At the DFT (LDA) level, Cs4IF3 (space group Pm-3m, No. 221) (remark: doubtful: the cell and its end members may not have kept one structure) shows an energy of mixing from CsF and CsI in the Fm-3m structure of 307.5 meV/atom.